DFT results

4H-SiC (P63mc), B on Si's site next to Sc on Si's site, 4H polytype, charge -1, spin 1/2, on the hexagonal site of Si and the quasi-cubic site of Si, about Cs symmetry, nucleus: Si with 4 C at 1.87 to 1.90 Å, 1.88 Å from the atom with the most spin, mean of 2 alike
functional: r²SCAN on HSE06 geometries
remark: the isotropic part lacks core polarization
isotropic ²⁹Si hyperfine coupling a: 28.3 MHz
axial ²⁹Si hyperfine coupling b (A∥ = a + 2b): 0.41 MHz